DFT (r2SCAN) gives the MnAu2Ag6 (001) surface (C2/m) (thickness t = 12.1 Å) a surface energy of 0.98 J/m^2.